First-principles data

| Crystal | Functional | Remark | Rh vacancy formation energy [eV] |
|---|---|---|---|
| Rh self-diffusion along the Σ5 (001) twist grain boundary in fcc Rh | RPBE | the same calculation in r2SCAN missed its lab check | 1.17 |